Simulation summary

Task: estimate the vdW-DF-cx result for La4PdIrSn8 (Cm).
Answer: N(E) within ~0.4 eV of EF 0.501 states/eV per atom

Task: estimate the MACE-MPA-0 (machine-learned potential) result for K5AuAs2 (R-3m).
Answer: incompressibility 18 GPa